| Formula | Symmetry | Method | Remark | ΔH_f [eV/atom] |
|---|---|---|---|---|
| ZrPt7 | Fm-3m | DFT-PBEsol | - | -0.50 |
| Rb2Cd2PBi | P4mm | LAK | doubtful: it includes the strain energy of another functional's geometry | -0.39 |
| OsSe₂Br₁₂ | C2/m | DFT (r2SCAN) | doubtful: it includes the strain energy of another functional's geometry | -0.33 |
| Ba2Zn7In | P-4m2 | vdW-DF3-opt2 | doubtful: it includes the strain energy of another functional's geometry | -0.24 |
| AlAuB₄ | P6/mmm | mBEEF | - | 0.24 |
| Cs2TiBr4I2 | Immm | DFT-PBEsol | - | -1.59 |
| Nb₂AuAl₃ | R3̄m | hybrid DFT (HSE06) | - | -0.52 |
| In₂MnZr₂S₆ | C2/m | MACE-MPA-0 (machine-learned potential) | - | -1.02 |
| Ti5Ir6Al | Immm | optB88-vdW | doubtful: it includes the strain energy of another functional's geometry | -0.94 |
| SrLaAsSe | C2 | PET-MAD-S 1.6+D3(BJ) (machine-learned potential) | - | -2.08 |
| MoW₃Te₈ | Cc | HSE06+D3(BJ) | doubtful: it includes the strain energy of another functional's geometry | -0.15 |
| Sc₂LiAgSe₄ | Ima2 | DFT (r2SCAN) | - | -1.52 |
| lithium orthotellurate | R3̄ | DFT-PBEsol | - | -1.85 |
| Ir₂Rh₄Al₃Ga₃ | Pmmm | DFT (r2SCAN) | - | -0.88 |
| PdAl2F5 | P4/mmm | SevenNet-l3i5 (machine-learned potential) | - | -1.17 |
| Cs₂Sn₂STe₂ | C2/m | MACE-MPA-0+D3(BJ) (machine-learned potential) | - | -0.70 |